First-principles data

CaCd3 [#221], (111) surface plane, 10.5 Å thick layer by r2SCAN (remark: doubtful: it includes the strain energy of another functional's geometry) → surface energy σ 0.5 J/m^2
NbAl5 [#182], (10-10) surface plane, 13.0 Å thick layer by MACE-MPA-0 (machine-learned potential) → surface energy σ 1.9 J/m^2